crystal	system	method	remark	stable charge state q for E_F = E_V (Si) [e]	stable charge state at the Si CBM [e]
N on Si's site near the interface of SiO2 on Si(001) (model 2)	3.1 Å into the Si from interface 1	r2SCAN meta-GGA	one site in one model; shallow levels aren't counted	0.00	-1